First-principles data

## otherwise H-covered 4H-SiC(000-1) with bilayer steps, reaction B(CH3)3(g) → B(CH3)2* + CH3* (dissociative adsorption) at two neighbouring atoms of a step's edge (bare Si and bare Si), 2.62 nm² cell
rev-vdW-DF2//r2SCAN+rVV10 results
remark: r2SCAN+rVV10 missed its lab check on barriers; a spin crossing wasn't calculated
energy barrier measured from the adsorbed state: 0.30 eV
reverse activation energy: 1.50 eV